First-principles data

| Compound | Space group | Case | Method | Remark | Result |
|---|---|---|---|---|---|
| monoclinic GaPoBr | P2₁/c | vacancy on the gallium sublattice | r2SCAN+rVV10 with HSE06 band edges | - | unpaired electrons (charge +3) 0.00; unpaired electrons (charge +1) 0.00; unpaired electrons (charge 0) 1; unpaired electrons (charge -1) 0.00; unpaired electrons (charge -2) 1; unpaired electrons (charge -3) 0.00 |
| fluorite-type nickel disilicide | - | migration of the Au(Ni)–V(Ni) pair | r2SCAN meta-GGA | In r2SCAN the search met a form with two or more host atoms on other elements' sites, 3.1 eV under the path's top | migration barrier (in all three dimensions) 3.60 eV; top of the highest hop in which the guest moves 1.05 eV |
| hexagonal MnCa₆N₅(101̄1) | P6₃/mcm | Ca-terminated, with N, N, Ca, Ca and Ca beneath, from the bulk band edges | r2SCAN meta-GGA | - | ionization potential 2.67 eV |
| tetragonal ZnRu₃V₂(101) | P4/mmm | VRu-terminated, with RuZn beneath | r2SCAN meta-GGA | - | outer atoms move out from slab middle (Ru) -0.21 Å; outer atoms move out from slab middle (V) -0.07 Å |
| monoclinic C₈HN₄O₂Rb(100) | P2₁/c | terminated by a half-occupied layer of OH, with a half-occupied layer of RbCN₂, a half-occupied layer of CN, a half-occupied layer of C, a half-occupied layer of CO, a half-occupied layer of CN, a half-occupied layer of C, a half-occupied layer of C, a half-occupied layer of CN, a half-occupied layer of CO, a half-occupied layer of C, a half-occupied layer of CN, a half-occupied layer of RbCN₂, a half-occupied layer of OH and OH beneath | r2SCAN+rVV10 | - | outer atoms move out from slab middle (H) -0.03 Å; outer atoms move out from slab middle (O) 0.10 Å |
| hexagonal Al₃ScC₃ | P6₃/mmc | carbon-on-aluminum antisite defect, 2c site (1/3, 2/3, 0.25) | r2SCAN with HSE06 band edges | further charges may be stable | transition level above valence band (+1/0) 0.74 eV; transition level below conduction band (+1/0) 0.00 eV |
| monoclinic W₂BaTeO₉ | P2₁ | interstitial hydrogen atom, optimal growth conditions for forming the defect | r2SCAN with HSE06 band edges | - | formation energy with Fermi level at valence band top (charge +1) -1.90 eV; formation energy with Fermi level at valence band top (charge 0) 1.50 eV; formation energy with Fermi level at valence band top (charge -1) 5.22 eV |
| BeGaI3 | Ama2 | - | HSE06 hybrid DFT | - | calculated layer band gap 3.69 eV |
| monoclinic InAs₂Se₆(111̄) | C2/c | Se-terminated, with Se and AsSe₂ beneath | r2SCAN+rVV10 | - | tensile surface stress averaged over directions 0.1 N/m |
| monoclinic ordered Mg₀.₇₅Zn₀.₂₅O(010) | Cm | Mg₃ZnO₄-terminated, with Mg₃ZnO₄ beneath | r2SCAN meta-GGA | - | outer atoms move out from slab middle (Mg) -0.12 Å; outer atoms move out from slab middle (Zn) -0.28 Å; outer atoms move out from slab middle (O) -0.02 Å |
| tetragonal Co₂TbSi₂(001) | I4/mmm | Tb-terminated, with Si beneath and, on the other side, Si-terminated, with 2 Co beneath | r2SCAN meta-GGA | - | mean surface energy 1.83 J/m²; mean tensile surface stress averaged over directions 0.5 N/m |
| Hf0.625Ti0.375O2 | P21/c | random alloy | r2SCAN meta-GGA | - | volume 10.9 Å³ per atom |